formula & space group & case & functional & volume [Å³/atom] \\
\hline
ordered Cs0.5Na0.5Cd4Bi3 & Pmmm & ε_biax = -0.75% in the (001) plane & PBE & 33 \\